Simulation summary

Compound & Space group & System & Method & Remark & Result \\
\hline
Ta14SiGe & Cmmm & - & PET-OMat-S (machine-learned potential) & - & transverse wave speed c$_{T}$ in a polycrystalline solid 1.744 km s⁻¹; θ$_{D}$ from elastic constants 224.4 K \\
VCrIr$_{6}$ & No. 187 & $\mathrm{Co_{Ir}}$ defect (site 2 of 2), substituted fraction x = 1/18 & HSE06 & - & ΔE$_{sub}$ 1.4 eV \\
BaSrPdAg$_{3}$Ga$_{4}$ & No. 24 & - & r2SCAN+SOC & - & N(E) within ~0.4 eV of E$_{F}$ 0.505 states/eV per atom \\
ScFeCo2C & P4/mmm & - & HISS & - & N(E) within ~0.4 eV of E$_{F}$ 0.154 states/eV per atom; spin polarization near E$_{F}$ -22.52 %; largest on-site spin moment 2.607 μB \\
HfZr$_{2}$CN$_{2}$(110) surface & No. 139 & 11.4 Å thick layer & r2SCAN+rVV10 & - & vacuum work function 2.5 eV \\
TiNbWAl(110) surface & No. 216 & 4.5 Å thick layer & HSE06 & - & N(E) within ~0.2 eV of E$_{F}$ 0.600 states/eV per atom \\
Fe2Pd3Ni3 & Pmmm & neutral Ni-on-Pd antisite (next to 4 Fe, 6 Ni and 2 Pd), 32-atom cell, from the pure elements & PET-OMat-S (machine-learned potential) & - & formation energy E$_{f}$ 0.1 eV \\
NpFe2Si2 & I4/mmm & Cu substituting for Fe, 1 in 10 & PBEsol & - & N(E) within ~0.4 eV of E$_{F}$ 1.777 states/eV per atom; spin polarization near E$_{F}$ 60.14 %; net spin magnetisation per cell 14.86 μB; largest on-site spin moment 3.098 μB \\
BaCuO$_{6}$I & No. 149 & neutral $\mathrm{Li_{i}}$ defect, periodic cell with 54 atoms & r2SCANh & - & theoretical largest energy gap near the Fermi level 1.641 eV; theoretical energy gap between occupied and unoccupied states 0.000 eV; net spin magnetisation per cell 11 μB; largest on-site spin moment 1.054 μB \\
MoRu$_{2}$Ni & No. 123 & - & PBEsol & - & N(E) within ~0.4 eV of E$_{F}$ 0.840 states/eV per atom \\
Mo4S5SeTe2 & Pm & - & HSE06+D3(BJ) & - & theoretical largest energy gap near the Fermi level 0.996 eV; theoretical energy gap between occupied and unoccupied states 0.996 eV \\
BaLaAu$_{4}$(11$\bar{2}$0) surface & No. 191 & 4.8 Å thick layer & PBEsol & - & vacuum work function 4.0 eV \\
Co$_{4}$ZnGa$_{3}$(11$\bar{2}$0) surface & No. 166 & 4.0 Å thick layer & PBEsol & - & surface energy σ 2.0 J m-2 \\
V$_{5}$Se$_{4}$ & No. 87 & $\mathrm{Si_{V}}$ defect (12-fold site), substituted fraction x = 1/15 & HISS & - & N(E) within ~0.4 eV of E$_{F}$ 0.254 states/eV per atom \\
Mg6InBi5 & P-1 & - & PBEsol & - & E$_{form}$ -0.1 eV per atom \\
Y$_{3}$BiO$_{6}$ & No. 148 & - & HSE06 & - & lattice constant a 9.663 Å; c lattice constant 11.46 Å \\
La$_{2}$Rh$_{3}$Zn(10$\bar{1}$0) surface & No. 194 & 4.8 Å thick layer & PBEsol & - & vacuum work function 2.8 eV \\
ScSeS & P-1 & (100) surface, 11.2 Å film & HSE06 & doubtful: the k-mesh, or the interpolation on it, may be too coarse & theoretical band gap E$_{g}$ 1.4 eV \\
Co$_{2}$FeAl & No. 225 & $\mathrm{Ge_{Al}}$ defect, substituted fraction x = 1/8 & r²SCAN & doubtful & N(E) within ~0.4 eV of E$_{F}$ 0.302 states/eV per atom; spin polarization near E$_{F}$ 19.10 % \\
Hf$_{3}$VS$_{4}$Se$_{4}$ & No. 6 & two-dimensional (2D) nanosheet, 1 ML & HSE06+D3(BJ) & - & valence band maximum below the vacuum level 6.2 eV \\
Ta$_{4}$W & - & thin film exposing the (100) face, roughly 7 Å in thickness, a {210} face of the cubic parent, outermost tantalum substituted with molybdenum & HISS & - & vacuum work function 4.2 eV \\
IrAsTe(001) surface & No. 198 & 12.3 Å thick layer & HISS & - & theoretical minimum vertical band gap 1.120 eV \\
Ta$_{2}$Nb$_{5}$MoAsP$_{7}$ & No. 8 & middle dopant pair & HSE06 & - & theoretical energy gap between occupied and unoccupied states 0.000 eV \\
Sr$_{2}$AgAl(010) surface & No. 11 & 4.7 Å thick layer & LDA & - & theoretical band gap E$_{g}$ 0.0 eV \\
Au$_{2}$Ag$_{7}$Ga$_{2}$(010) surface & No. 12 & 8.0 Å thick layer & HISS & - & theoretical band gap E$_{g}$ 0.0 eV \\
LaIr$_{2}$B$_{2}$C(100) surface & No. 139 & 7.7 Å thick layer & vdW-DF-cx & - & vacuum work function 3.9 eV \\
V$_{4}$Cr$_{5}$(110) surface & No. 139 & 12.2 Å thick layer & r²SCAN & - & N(E) within ~0.2 eV of E$_{F}$ 0.876 states/eV per atom \\
chalcopyrite ZnSiSb$_{2}$ & - & - & PET-OMAD-S (machine-learned potential) & - & E$_{form}$ 0.0 eV per atom \\
La$_{2}$PbI$_{2}$ & No. 166 & two-dimensional (2D) nanosheet, 1 ML & HSEsol & - & theoretical band gap E$_{g}$ 0.6 eV \\
NaFeH$_{3}$ & No. 194 & - & PET-OMat-S (machine-learned potential) & without LO-TO splitting & highest Γ-point phonon frequency 1423 cm-1 \\
ordered In$_{0.5}$Ga$_{0.5}$BAs$_{2}$ & No. 1 & - & PBEsol & doubtful: it relaxed to a cell whose proportions differ from the given one's by over 8% & lowest optical phonon frequency at Γ (imaginary shown as negative) 38.14 cm-1 \\
Ru2Co2CuAl5 & P4/mmm & (110) surface, 4.2 Å film & PBEsol & doubtful & net magnetization 0.1 μB per atom \\